With PBEsol0, we obtain for triclinic As$_{4}$O$_{7}$ (P-1) a calculated band gap of 4.6 eV.